Q: What does DFT-PBE give for a sheet of MoTe2 (+0.5% biaxial strain in its plane)?
A: The m_h* (harmonic average over directions) is 0.649 m₀, the strain energy per atom is 0.500 meV/atom and the average in-plane stress (tensile positive) is 0.499 N/m.

Task: estimate the DFT (r2SCAN) result for AgCuNiBi (space group F-43m) (on the lattice of AgCuNiSn).
Answer: magnetization M 0.00 Bohr magnetons per atom

Task: estimate the SevenNet-l3i5 (machine-learned potential) result for Cr2SiO4 (space group Fddd) (uniaxial [001] strain of +1.5%).
Answer: strain energy per atom 1.986 meV/atom and longitudinal stress in uniaxial tension (+) or compression (−) 3.635 GPa

Task: estimate the PBE0 result for AgP2 (space group P2_1/c) (shear strain of +3% between the [001] and [010] directions).
Answer: theoretical lowest direct band-gap energy E_dir 2.016 eV